Computed values

Ga7N3As3Sb (Imm2)
functional: SOGGA11
atomic volume: 17.9 Å³ per atom

C5H8F4N2O (C2/c), at 0.5 GPa
functional: DD-RSH-CAM
calculated smallest direct gap: 9.975 eV

Cu2SnTe3 (Cmc21), +1% (001) biaxial strain
functional: r²SCAN
maximum distance from Te to its first-shell neighbors: 2.879 angstrom
lattice strain Δd/d_0 of the (001) planes: -0.544 %

PbS (Pm-3m), pressure: 3 GPa
functional: HSE
N(E) within ~0.2 eV of E_F: 0.155 states/eV per atom
avg. Fermi velocity v_F: 4.848 10⁵ m/s

C2H6N10O2 (P-1), at 6 GPa
functional: vdW-DF3-opt2
calculated smallest direct gap: 2.959 eV

HfMn3Zn8 (P3m1)
functional: GGA-PBEsol
density: 8.553 g/cm^3
⟨d_NN⟩: 2.551 angstrom
length of lattice vector a: 4.938 angstrom
c: 7.965 angstrom
average of the 16 shortest interatomic distances from the Mn site: 2.912 angstrom

alpha-WSnO4, strained +2.4% in shear between [010] and [001]
functional: GGA-PBEsol
electron band mass: 1.64 mₑ

elpasolite Rb2KYF6 (Fm-3m)
functional: r²SCAN
remark: doubtful
m_h* (harmonic average over directions): 5.976 mₑ